MoW2O9 (space group P-3m1) was studied in DFT-PBEsol (remark: doubtful: the cell and its end members may not have kept one structure), where its energy of mixing ΔE_mix (reference states: WO3 and MoO3, both in space group Pm-3m) equals 1.556 meV/atom.